DFT results

r²SCAN+rVV10 run on free-standing HfO2 slab (parent phase: tetragonal P42/nmc, orientation: (112), cation layers: 8), hkl in the 3.6 × 3.6 × 5.2 Å cell setting, 1×2 surface supercell, pristine surfaces (remark: not checked against measurements; it may have no barrier to the lower form; only metastable; the k-mesh can miss a band edge) finished: EA (bulk band edge, mean of both faces) = 2.02 eV